HSE06+D3(BJ) gives tantalum-site magnesium (Mg(Ta)) (site 3 of 3) in Se2 Ta1 (space group P-6m2, no. 187) (1 in 16) a DOS within ~0.4 eV of E_F of 0.459 states/eV per atom.